DFT results

According to HSE06 hybrid DFT, a W$_{\mathrm{i}}$ center in α-Al$_2$O$_3$ (spin magnetic moments of 0 and 1 μB in charge states +6 and +5, respectively, metastable in charge state +5) (remark: the same atoms are lower as another defect; one charge is never the lowest (negative U); an unsure charge correction) has an offset ΔQ of the potential energy curve minima for charge states +6 and +5 of 1.09 amu^½ Å and a largest atom displacement on changing charge state, +6/+5 of 0.07 Å.
According to HISS, a nearest-neighbor B$_{\mathrm{C}}$–Va$_{\mathrm{Si}}$ pair in 4H-SiC in P6$_3$mc (at the h site of Si and the k site of C, spin moment 2 μB in charge state -1 and 1 μB in charge state -2) (remark: the same atoms are lower as another defect) has an offset ΔQ of the potential energy curve minima for charge states -1 and -2 of 0.90 amu^½ Å and a largest atom displacement on changing charge state, -1/-2 of 0.07 Å.
According to HSE06 hybrid DFT, an Au$_{\mathrm{Al}}$ center in AlN (total spin moment of 3 μB in the +1 charge state and 2 μB in the 0 charge state) has an offset ΔQ of the potential energy curve minima for charge states +1 and 0 of 2.09 amu^½ Å and a largest atom displacement on changing charge state, +1/0 of 0.13 Å.
According to r2SCAN meta-GGA, P on Si's site next to Sn on Si's site in α-quartz SiO2 in P3221 (net spin 1 μB at charge 0 and 0 μB at charge -1, in a metastable form at charge 0) has an offset ΔQ of the potential energy curve minima for charge states 0 and -1 of 7.21 amu^½ Å and a largest atom displacement on changing charge state, 0/-1 of 0.93 Å.
According to HISS, a nearest-neighbor Fe$_{\mathrm{Ga}}$–Va$_{\mathrm{N}}$ pair in GaN (total spin moment of 5 μB in the +1 charge state and 4 μB in the 0 charge state) has an offset ΔQ of the potential energy curve minima for charge states +1 and 0 of 1.53 amu^½ Å and a largest atom displacement on changing charge state, +1/0 of 0.10 Å.
According to DD-r²SCAN, C on Si's site next to Ti on Si's site in β-Si3N4 in P63/m (net spin 0 μB at charge -2 and 1 μB at charge -3, in a metastable form at charge -2) (remark: it has rearranged away from the named sites) has an offset ΔQ of the potential energy curve minima for charge states -2 and -3 of 1.14 amu^½ Å and a largest atom displacement on changing charge state, -2/-3 of 0.11 Å.